- 4H-carborundum, native C interstitial complexed with a B atom occupying a C lattice site, 4H polytype, charge 0, spin 1/2, on the quasi-cubic site of C, about Cs symmetry, nucleus: Si with 3 C at 1.86 to 1.87 Å and 1 B at 1.87 Å, 2.88 Å from the atom with the most spin: PBEsol on HSE06 geometries (remark: this charge is never the stable one) spin density integrated over the atom's Voronoi cell 0.060 electrons
- quartz (silicon(IV) oxide) in P3221, trigonal, F interstitial complexed with a N atom occupying an O lattice site, charge -1, spin 1/2, about C1 symmetry, nucleus: Si with 3 O at 1.62 to 1.63 Å and 1 N at 1.69 Å, 1.69 Å from the atom with the most spin: DD-PBE0 on HSE06 geometries spin density integrated over the atom's Voronoi cell 0.023 electrons
- diamond cubic elemental silicon in Fd-3m, cubic, substitutional Zn atom complexed with a substitutional Ge atom, charge +1, spin 3/2, about C3v symmetry, nucleus: Si with 4 Si at 2.36 Å, 5.92 Å from the atom with the most spin, mean of 3 alike: DD-PBE0 on HSE06 geometries (remark: the ground state is unsure; probably depends on the cell's size; sensitive to the k-mesh) spin density integrated over the atom's Voronoi cell 0.033 electrons
- zincblende SiGe, silicon–germanium divacancy, an ordered alloy, charge -1, spin 1/2, about C1 symmetry, nucleus: Si with 3 Ge at 2.47 to 2.61 Å and 2 Si at 2.78 to 2.82 Å, 4.41 Å from the atom with the most spin: HSE06 (remark: the ground state is unsure; sensitive to the k-mesh) spin density integrated over the atom's Voronoi cell 0.012 electrons, s-orbital spin population in the atom's PAW sphere 0.005 electrons, p-orbital spin population in the atom's PAW sphere 0.001 electrons
- monoclinic hafnium(IV) oxide in P21/c, monoclinic, H interstitial complexed with a C atom occupying an O lattice site, charge 0, spin 1/2, on the O site with 3 Hf at a mean 2.08 Å, about C1 symmetry, nucleus: C with 1 H at 1.10 Å and 3 Hf at 2.18 to 2.30 Å, part of the defect and with the most spin: r2SCAN on HSE06 geometries (remark: this charge is never the stable one) spin density integrated over the atom's Voronoi cell 0.684 electrons
- monoclinic zirconium(IV) oxide in P21/c, monoclinic, H interstitial complexed with a N atom occupying an O lattice site, charge -1, spin 1/2, on the O site with 3 Zr at a mean 2.09 Å, about C1 symmetry, nucleus: Zr with 6 O at 2.13 to 2.28 Å, 1 N at 2.17 Å and 1 H at 2.41 Å, with the most spin: PBEsol on HSE06 geometries (remark: this charge is never the stable one) spin density integrated over the atom's Voronoi cell 0.215 electrons
- β-trisilicon tetranitride in P63/m, hexagonal, Ge atom occupying a N lattice site, charge 0, spin 1/2, on the N site with 3 Si at a mean 1.73 Å, about C3h symmetry, nucleus: Si with 3 N at 1.71 to 1.73 Å and 1 Ge at 2.14 Å, 2.14 Å from the atom with the most spin, mean of 3 alike: PBEsol on HSE06 geometries (remark: this charge is never the stable one) spin density integrated over the atom's Voronoi cell 0.034 electrons
- α-aluminum(III) oxide, Y atom occupying an Al lattice site, charge +1, spin 1/2, about C1 symmetry, nucleus: Y with 8 O at 2.06 to 3.07 Å, part of the defect, 4.19 Å from the atom with the most spin: PBEsol on HSE06 geometries spin density integrated over the atom's Voronoi cell 0.009 electrons
- monoclinic gallium sesquioxide, Fe atom occupying a Ga lattice site, charge 0, spin 5/2, on the Ga site with 6 O at a mean 2.00 Å, about Cs symmetry, nucleus: Fe with 6 O at 1.96 to 2.12 Å, part of the defect and with the most spin: PBEsol on HSE06 geometries spin density integrated over the atom's Voronoi cell 4.057 electrons
- sinoite (disilicon dinitride oxide), N vacancy complexed with an O-on-N antisite defect, charge -1, spin 1/2, about C1 symmetry, nucleus: Si with 1 O at 1.65 Å, 2 N at 1.75 to 1.77 Å and 1 Si at 2.25 Å, 2.25 Å from the atom with the most spin: r2SCAN on HSE06 geometries spin density integrated over the atom's Voronoi cell 0.071 electrons
- hafnon (hafnium(IV) silicate), H interstitial complexed with an O vacancy, charge -2, spin 1/2, about C1 symmetry, nucleus: Hf with 1 H at 2.02 Å and 7 O at 2.09 to 2.33 Å, 3.13 Å from the atom with the most spin: PBEsol on HSE06 geometries spin density integrated over the atom's Voronoi cell 0.172 electrons